{"compound": "gallium(II) selenide", "system": "2D slab", "method": "DFT-r2SCAN", "computed E_gap [eV]": 2.5}
{"compound": "HfZrO4", "space_group": "Cmmm", "system": "+3% uniaxial strain along [001], other dimensions held", "method": "GW (G₀W₀@PBEsol)", "computed E_gap [eV]": 5.1}
{"compound": "cubic Fe7Co", "space_group": "Im-3m", "method": "AM05", "computed E_gap [eV]": 0.0}
{"compound": "hexagonal thallous selenide", "space_group": "P63/mmc", "system": "at 0.5 GPa", "method": "HSE06@PBE", "remark": "doubtful: the step to a band edge, which was taken from another method's bands, may not hold here", "computed E_gap [eV]": 0.4}
{"compound": "monoclinic Cd3Hg3S4Se2", "space_group": "Cm", "system": "+1.6% uniaxial strain parallel to [100]", "method": "DFT-PBEsol", "computed E_gap [eV]": 0.0}
{"compound": "monoclinic SnGeSiN4", "space_group": "Pm", "system": "+1.5% (100) biaxial strain", "method": "DFT-PBE", "computed E_gap [eV]": 1.4}
{"compound": "Hf3SnO8", "space_group": "Amm2", "system": "+1.5% uniaxial strain along [001], other dimensions held", "method": "DFT-PBE", "computed E_gap [eV]": 2.8}
{"compound": "monoclinic Cu2InGaO4", "space_group": "P2/m", "method": "r²SCANh", "computed E_gap [eV]": 1.7}
{"compound": "cubic TiNbCo4", "space_group": "F-43m", "system": "(001) biaxial strain, ε_∥ = +1.5%, ε_⊥ = 0", "method": "DFT (LDA)", "computed E_gap [eV]": 0.0}
{"compound": "Cs2YAsSe", "space_group": "P-6m2", "system": "+2% biaxial strain in the (0001) plane", "method": "PBE0", "remark": "doubtful: the step to a band edge, which was taken from another method's bands, may not hold here", "computed E_gap [eV]": 1.2}
{"compound": "cubic Mg3ZnO4", "space_group": "Pm-3m", "system": "+2.25% [001]/[110] shear strain", "method": "HSEsol", "computed E_gap [eV]": 4.1}
{"compound": "tetragonal Sc2TaVO8", "space_group": "I-4", "method": "DFT-r2SCAN", "computed E_gap [eV]": 2.8}
{"compound": "tetragonal niobium dioxide", "space_group": "I41/amd", "system": "-0.5% (001) biaxial strain", "method": "DFT-PBE", "computed E_gap [eV]": 0.0, "expt.": "unstrained NbO2 (I41/a): band gap = 0.88 eV"}
{"compound": "monoclinic Ta3W2C5", "space_group": "C2/m", "system": "in the unit cell of Ta3Nb2C5", "method": "DFT-r2SCAN", "computed E_gap [eV]": 0.0}
{"compound": "hexagonal AlBN2", "space_group": "P-6m2", "method": "PW91", "computed E_gap [eV]": 2.3}
{"compound": "hexagonal Zn2AsI", "space_group": "P-6m2", "method": "DFT-PBEsol", "computed E_gap [eV]": 0.0}